First-principles data

Compound  System  Functional  Remark  Valence band maximum of the slab's upper half relative to vacuum [eV]  Conduction band edge of the slab's upper half on the absolute (vacuum) scale [eV]
initially bare α-Al2O3(1-102), after replacing 1.6 O per nm² by 2 F each  1.22 nm² cell  HSE06//r2SCAN+rVV10  a rebuilt layer, which a real surface needn't reach  -8.19  -2.01
4H-SiC(11-20) dosed from the pristine state to 3.7 adsorbed HBr per nm²  surface area of 1.07 nm² per cell  r2SCAN+rVV10  this method missed its lab check on level shifts  -6.22  -4.28
pristine rutile SnO2(110) after substitution of 2 F for each of 7.0 O/nm²  surface area of 1.29 nm² per cell  HSE06//r2SCAN+rVV10  a rebuilt layer, which a real surface needn't reach; sensitive to the slab's thickness  -11.00  -7.50
rearranged, initially bare m-ZrO2(001) slab with O replaced at an areal density of 8.4 nm⁻² by 2 F per O  surface area of 1.07 nm² per cell  HSE06//r2SCAN+rVV10  a rebuilt layer, which a real surface needn't reach  -10.49  -4.65